First-principles data

Pb4 Se5 Sn1 (I4/mmm), (001) biaxial strain, ε = +2.4% / GFN1-xTB (tight binding) / energy relative to the unstrained cell: 25.59 meV/atom / mean in-plane stress, positive in tension: 6.348 GPa
Li4CaN2 (I41/amd), +1.2% biaxial strain in the (001) plane / DFT (PBEsol) / energy relative to the unstrained cell: 1.313 meV/atom / mean in-plane stress, positive in tension: 1.680 GPa
Fe3MnPtNi (P4mm), -2.25% biaxial strain in the (001) plane, other dimensions held / PET-OMat-S (machine-learned potential) / energy relative to the unstrained cell: 14.85 meV/atom / mean in-plane stress, positive in tension: -10.60 GPa
C2 Cs2 Pt1 (P-3m1), uniaxially strained by +3% along [0001] / SCAN / energy relative to the unstrained cell: 18.64 meV/atom / uniaxial stress, positive in tension: 6.846 GPa
R8 Si, (0001) biaxial strain, ε = -2% / SCC-DFTB (tight binding) / energy relative to the unstrained cell: 9.656 meV/atom / mean in-plane stress, positive in tension: -4.327 GPa
Ta5MoC3N3 (P3m1), -1% uniaxial strain along [11-20] / PET-OMat-S (machine-learned potential) / energy relative to the unstrained cell: 1.456 meV/atom / uniaxial stress, positive in tension: -4.463 GPa
AuSbTe2 (R3m), -1.5% biaxial strain in the (11-20) plane / DFT (PBE) (remark: doubtful) / energy relative to the unstrained cell: 2.408 meV/atom
O1 S1 Yb2 (P4/mmm), (001) biaxial strain, ε = -1% / DFT (r2SCAN) / energy relative to the unstrained cell: 2.644 meV/atom / mean in-plane stress, positive in tension: -2.446 GPa
Mn2 Ti2 V1 Zn3 (Amm2), (001) biaxial strain, ε = +2% / MACE-MPA-0 (machine-learned potential) / energy relative to the unstrained cell: 2.654 meV/atom / mean in-plane stress, positive in tension: 1.509 GPa
Be3 Na2 S4 (P-6m2), (0001) biaxial strain, ε = +1.2% / DFT (PBE) / energy relative to the unstrained cell: 3.157 meV/atom / mean in-plane stress, positive in tension: 1.991 GPa
Cd1 Mg6 Se8 Zn1 (Cmmm), (100) biaxial strain, ε = +0.5% / CHGNet 0.3.0 (machine-learned potential) / energy relative to the unstrained cell: 0.166 meV/atom / mean in-plane stress, positive in tension: 0.248 GPa
Co8 Nb1 Ti3 (P-4m2), uniaxially strained by +2% along [110] / PET-OMat-S (machine-learned potential) / energy relative to the unstrained cell: 3.157 meV/atom / uniaxial stress, positive in tension: 4.054 GPa
Cu1 I1, 2D slab, +3% in-plane uniaxial strain perpendicular to the shortest lattice vector, other dimensions fixed / PBEsol+D3(BJ) / energy relative to the unstrained cell: 3.711 meV/atom / uniaxial stress, positive in tension: 1.103 N/m
beta-Si3N4, (0001) biaxial strain, ε = -1% / DFT (PBE) (remark: doubtful) / energy relative to the unstrained cell: 3.734 meV/atom
Al1 Ge2 S5 Sb1, 2D slab, biaxially strained in plane by -0.8% / SevenNet-l3i5 (machine-learned potential) / energy relative to the unstrained cell: 0.418 meV/atom / mean in-plane stress, positive in tension: -0.545 N/m
Pb2 S1 Se1 (R-3m), uniaxially strained by +4.5% along [0001] / DFT (PBE) / energy relative to the unstrained cell: 8.940 meV/atom / uniaxial stress, positive in tension: 2.362 GPa
Ge1 In2 O7 Si1 (Cm), uniaxially strained by -1.6% along [001] / DFT (PBEsol) / energy relative to the unstrained cell: 1.411 meV/atom / uniaxial stress, positive in tension: -2.082 GPa
In1 O3 Sc1 (C2/m), (010) biaxial strain, ε = +2% / DFT (PBE) (remark: doubtful) / energy relative to the unstrained cell: 8.254 meV/atom / hole mass (harmonic mean over directions): 2.829 m_e
Hf1 Se10 Zr1, 2D slab, biaxially strained in plane by -0.5% / DFT-LDA / energy relative to the unstrained cell: 0.607 meV/atom / mean in-plane stress, positive in tension: -0.471 N/m
chalcopyrite CuGaSe2, (001) biaxial strain, ε = -1.6% / DFT (PBEsol) / energy relative to the unstrained cell: 3.059 meV/atom / mean in-plane stress, positive in tension: -1.397 GPa
ferroelectric LiTaO3, uniaxially strained by +2% along [11-20] / PET-MAD-S 1.6 (machine-learned potential) / energy relative to the unstrained cell: 2.586 meV/atom / uniaxial stress, positive in tension: 3.954 GPa
Fe1 Ni1 Pt2 (P4/mmm), uniaxially strained by +1.2% along [001] / MACE-MPA-0 (machine-learned potential) / energy relative to the unstrained cell: 0.852 meV/atom / uniaxial stress, positive in tension: 1.739 GPa
Cl3 Zr1 (P6_3/mcm), (11-20) biaxial strain, ε = +2% / PBE+D3(BJ) / energy relative to the unstrained cell: 3.482 meV/atom / mean in-plane stress, positive in tension: 1.129 GPa
Al1 As2 In2 Sb1 (P3m1), (0001) biaxial strain, ε = +0.8% / DFT (PBEsol) / energy relative to the unstrained cell: 1.189 meV/atom / mean in-plane stress, positive in tension: 0.846 GPa